Simulation summary

Sc<sub>3</sub>RhC<sub>4</sub> (space group C2/m), r2SCAN structure, axes c < a < b / HSE06 + Boltzmann transport with a constant mean free path (remark: not checked against measurements) / transverse orbital magnetoresistance Δρ/ρ (averaged over three axes, with field times mean free path at 100 T nm): 3.2 % / transverse orbital magnetoresistance Δρ/ρ (averaged over three axes, with field times mean free path at 1000 T nm): 67 % / longitudinal orbital magnetoresistance Δρ/ρ (averaged over three axes, with field times mean free path at 100 T nm): 1.1 % / longitudinal orbital magnetoresistance Δρ/ρ (averaged over three axes, with field times mean free path at 1000 T nm): 18 %
amorphous SiO<sub>2</sub> with 4.1×10¹⁴ OH/cm², reaction O-[C4H12NSi]* + MoF6 → O-MoF5* + [C4H12NSi]F at a full inhibitor layer of bis(dimethylamino)dimethylsilane (bound by SiMe2(NMe2)2 + H* → SiC4H12N* + C2H7N; 2.1 per nm²), less one molecule per cell,, 1.45 nm² cell / r²SCAN+rVV10 (remark: not checked against measurements; its electronic state is in doubt; one patch of a glass that a learned potential made; the reference layer relaxed to a lower form; the slab has a lower form) / transition-state energy (relative to the separated reactants): 1.42 eV / activation barrier (from the adsorbed state): 1.90 eV
gas-phase ion-pair formation e⁻ + GaCl2(OPh) → GaCl(OPh)⁺ (rearranged) + Cl⁻ + e⁻ / B2GP-PLYP-D3(BJ)//ωB97X-D3(BJ) (remark: not checked against measurements) / thermochemical threshold energy at 0 K: 8.06 eV
gaseous [(InF3)2]⁻, doublet, rearranged, anion of: indium trifluoride dimer / ωB97X-D3(BJ) / lowest Hirshfeld spin population on one F atom: 0.00 / highest Hirshfeld spin population on one F atom: 0.12